{"compound": "fluorinated (1̄11) facet of m-ZrO₂ carrying 18.0 F per square nanometre", "system": "reaction ZrCl2* + F* + SiCl4(g) → ZrCl3* + SiFCl3(g) at a top Zr atom (originally bonded to 6 F; already out on the surface, 6.4 Å from its lattice site), after surface restructuring, in a cell of 1.33 nm²", "method": "HSE06-D3(BJ)//r²SCAN+rVV10", "remark": "not checked against measurements; the surface has many rebuilt forms, and lower ones may exist; the surface is metastable, as it has a lower form", "reaction energy of the ligand's uptake [eV]": -0.29}